{"compound": "CaPbS2", "space_group": "#166", "system": "(11-20) facet, 6.1-Å-thick slab", "method": "DFT (PBE)", "VBM depth below vacuum [eV]": 3.80}
{"compound": "RuIrBr6", "space_group": "#162", "system": "neutral Ir self-interstitial (Ir_{i}), 24-atom host supercell, chemical potentials taken from the elemental phases", "method": "DFT (r2SCAN)", "remark": "doubtful: it includes the strain energy of another functional's geometry", "formation energy E_f [eV]": 3.29}